Computed values

rev-vdW-DF2 run on alpha-cristobalite SiO2 (101) surface carrying 4.9 × 10¹⁴ single silanols/cm², band of the torsion of OH bonded to Si (one mode per cell) at the reacting site before the step O-MoCl4* + H2O → O-MoCl3(OH)* + HCl (earlier: MoCl5 binds at O-H and loses Cl as HCl), 1.6 nm² supercell (remark: not checked against measurements) finished: infrared intensity (per cell, field normal to the surface) = 0.0 km/mol
GGA-PBEsol run on (0001) face of beta-Si3N4 carrying 6.0 OH sites and 6.0 NH sites per nm², band of the O-H stretch of hydrogen-bonded OH bonded to Si (9 modes per cell), 1.5 nm² supercell (remark: not checked against measurements) finished: infrared intensity (per cell, field normal to the surface) = 230 km/mol
GGA-PBEsol run on adsorbate-free Si(001)-(2x1), band of the rock of PH2 bonded to Si (one mode per cell) at the reacting site after the step PH3(g) → PH2* + H* (at the two atoms of one dimer (bare Si and bare Ge)), 2.4 nm² supercell (remark: not checked against measurements; the product may have lower forms; rough, from few k-points) finished: infrared intensity (per cell, summed over both in-plane directions) = 62 km/mol
GGA-PBEsol run on bare monoclinic HfO2 (-111) slab, band of the symmetric C-H stretch of CH3 bonded to Si (3 modes per cell) at the reacting site after the step SiMe3(NMe2) → SiMe3* + NMe2*, 1.3 nm² supercell (remark: not checked against measurements; the product may have lower forms) finished: infrared intensity (per cell, field normal to the surface) = 1.2 km/mol
GGA-PBEsol run on hydroxylated α-Al2O3(0001), with 15.3 bridging OH per nm², band of the O-H stretch of weakly hydrogen-bonded OH bonded to two Al (2 modes per cell) at the reacting site after the step O-H* + SiCl4 → O-SiCl3* + HCl, 1.4 nm² cell (remark: not checked against measurements; the product may have lower forms; rough, from few k-points) finished: infrared intensity (per cell, summed over both in-plane directions) = 140 km/mol
HSE06-D3(BJ) run on saturated AlN(10-10) with one Al–NH2 bond per topmost Al and one N–H bond per topmost N, band of the symmetric N-H stretch of NH2 bonded to Al and Hf (one mode per cell) at the reacting site after the step N-H* + HfCl4 → N-HfCl3* + HCl, 0.9 nm² supercell (remark: not checked against measurements; the product may have lower forms) finished: infrared intensity (per cell, field normal to the surface) = 2.8 km/mol
GGA-PBEsol run on (2×1)-reconstructed Ge(100) surface with each dimer capped by one OH and one H and all OH on the same side of the row, band of the C-C stretch of CH3 bonded to C (mixed with the N-C stretch of CH3 bonded to N; rock of CH3 bonded to C; the lower in wavenumber of 2 such; one mode per cell) at the reacting site after the step O-H* + Hf(NEtMe)4 → O-Hf(NEtMe)3* + HNEtMe, 1.3 nm² supercell (remark: not checked against measurements; the product may have lower forms) finished: infrared intensity (per cell, field normal to the surface) = 7.8 km/mol